Computed values

Task: estimate the HSE06 + spin-orbit coupling result for holes in BaBi2O4 (C2/m).
Answer: (S²σ/τ)_max at T = 300 K 18 ×10¹⁰ W/(m K² s), (S²σ/τ)_max at T = 600 K 22 ×10¹⁰ W/(m K² s) and (S²σ/τ)_max at T = 900 K 22 ×10¹⁰ W/(m K² s)

Q: What does r²SCAN + spin-orbit coupling give for hole carriers in Ca2SnTe3 (Immm, #71) (remark: The undoped crystal's own electrons and holes change the coefficient by 10 μV/K or more up to 10¹⁸ per cm³ at 900 K, and the second set's often at heavier doping and lower temperature too. Those values hang on the gap, and on giving electrons and holes the same relaxation time. r2SCAN usually makes a gap too narrow. HSE06 gives these bands a gap of 1.51 eV)?
A: The (S²σ/τ)_max at T = 300 K is 50 ×10¹⁰ W/(m K² s), the (S²σ/τ)_max at T = 600 K is 80 ×10¹⁰ W/(m K² s) and the (S²σ/τ)_max at T = 900 K is 93 ×10¹⁰ W/(m K² s).

Q: What does r²SCAN + spin-orbit coupling give for hole carriers in BiGa3(BO3)4 (R32, #155)?
A: The (S²σ/τ)_max at T = 300 K is 11 ×10¹⁰ W/(m K² s), the (S²σ/τ)_max at T = 600 K is 21 ×10¹⁰ W/(m K² s) and the (S²σ/τ)_max at T = 900 K is 27 ×10¹⁰ W/(m K² s).

Task: estimate the HSE06 + spin-orbit coupling result for mobile electrons in rock-salt SnS (Fm-3m, #225).
Answer: maximum PF/τ at 900 K with a Seebeck coefficient of at least 100 μV/K in magnitude 57 ×10¹⁰ W/(m K² s)

Task: estimate the r²SCAN + spin-orbit coupling result for hole carriers in SrBi2O4 (C2/m, #12).
Answer: (S²σ/τ)_max at T = 300 K 16 ×10¹⁰ W/(m K² s), (S²σ/τ)_max at T = 600 K 22 ×10¹⁰ W/(m K² s) and (S²σ/τ)_max at T = 900 K 22 ×10¹⁰ W/(m K² s)

Q: What does r²SCAN + spin-orbit coupling give for mobile electrons in tialite (Al2TiO5)?
A: The (S²σ/τ)_max at T = 300 K is 6.4 ×10¹⁰ W/(m K² s), the (S²σ/τ)_max at T = 600 K is 20 ×10¹⁰ W/(m K² s) and the (S²σ/τ)_max at T = 900 K is 27 ×10¹⁰ W/(m K² s).

Task: estimate the HSE06 + spin-orbit coupling result for hole carriers in Ba3Ga2N4 (Pnna, #52).
Answer: (S²σ/τ)_max at T = 300 K 9.3 ×10¹⁰ W/(m K² s), (S²σ/τ)_max at T = 600 K 13 ×10¹⁰ W/(m K² s) and (S²σ/τ)_max at T = 900 K 15 ×10¹⁰ W/(m K² s)

Task: estimate the HSE06 + spin-orbit coupling result for mobile electrons in spinel Zr3N4.
Answer: (S²σ/τ)_max at T = 300 K 5.4 ×10¹⁰ W/(m K² s), (S²σ/τ)_max at T = 600 K 15 ×10¹⁰ W/(m K² s) and (S²σ/τ)_max at T = 900 K 27 ×10¹⁰ W/(m K² s)

Task: estimate the HSE06 + spin-orbit coupling result for electrons in KAs4O6Cl (P6/mmm).
Answer: (S²σ/τ)_max at T = 300 K 11 ×10¹⁰ W/(m K² s), (S²σ/τ)_max at T = 600 K 33 ×10¹⁰ W/(m K² s) and (S²σ/τ)_max at T = 900 K 51 ×10¹⁰ W/(m K² s)

Q: What does HSE06 + spin-orbit coupling give for hole carriers in LiSi2B (P42/nmc, #137)?
A: The maximum PF/τ at 300 K with a Seebeck coefficient of at least 100 μV/K in magnitude is 2.2 ×10¹⁰ W/(m K² s).

Task: estimate the HSE06 + spin-orbit coupling result for holes in SrAu2F8 (I422) (remark: The holes are so heavy that they may hop rather than move in bands, which the calculation assumes).
Answer: (S²σ/τ)_max at T = 300 K 21 ×10¹⁰ W/(m K² s), (S²σ/τ)_max at T = 600 K 27 ×10¹⁰ W/(m K² s) and (S²σ/τ)_max at T = 900 K 25 ×10¹⁰ W/(m K² s)

Task: estimate the HSE06 + spin-orbit coupling result for hole carriers in TiRuGe (Ima2, #46).
Answer: (S²σ/τ)_max at T = 300 K 0.25 ×10¹⁰ W/(m K² s), (S²σ/τ)_max at T = 600 K 0.29 ×10¹⁰ W/(m K² s) and (S²σ/τ)_max at T = 900 K 0.0046 ×10¹⁰ W/(m K² s)

Q: What does r²SCAN + spin-orbit coupling give for mobile electrons in chalcopyrite GaAs0.5P0.5?
A: The (S²σ/τ)_max at T = 300 K is 28 ×10¹⁰ W/(m K² s), the (S²σ/τ)_max at T = 600 K is 80 ×10¹⁰ W/(m K² s) and the (S²σ/τ)_max at T = 900 K is 140 ×10¹⁰ W/(m K² s).

Q: What does r²SCAN + spin-orbit coupling give for hole carriers in V2O5 (C2/m, #12)?
A: The (S²σ/τ)_max at T = 300 K is 25 ×10¹⁰ W/(m K² s), the (S²σ/τ)_max at T = 600 K is 43 ×10¹⁰ W/(m K² s) and the (S²σ/τ)_max at T = 900 K is 53 ×10¹⁰ W/(m K² s).

Q: What does r²SCAN + spin-orbit coupling give for mobile electrons in LaV3O9 (C2221, #20) (remark: The electrons are so heavy that they may hop rather than move in bands, which the calculation assumes)?
A: The (S²σ/τ)_max at T = 300 K is 4.7 ×10¹⁰ W/(m K² s), the (S²σ/τ)_max at T = 600 K is 5.2 ×10¹⁰ W/(m K² s) and the (S²σ/τ)_max at T = 900 K is 5.2 ×10¹⁰ W/(m K² s).

Q: What does r²SCAN + spin-orbit coupling give for hole carriers in BiP5 (P21/m, #11) (remark: The undoped crystal's own electrons and holes change the coefficient by 10 μV/K or more up to 10²⁰ per cm³ at 300 K, up to 10²⁰ at 600 K and up to 10²⁰ at 900 K, and the second set's often at heavier doping and lower temperature too. Those values, of which some even have their sign reversed, hang on the overlap, and on giving electrons and holes the same relaxation time. r2SCAN can close a real gap. HSE06 gives these bands no gap)?
A: The (S²σ/τ)_max at T = 300 K is 3.2 ×10¹⁰ W/(m K² s), the (S²σ/τ)_max at T = 600 K is 8.8 ×10¹⁰ W/(m K² s) and the (S²σ/τ)_max at T = 900 K is 15 ×10¹⁰ W/(m K² s).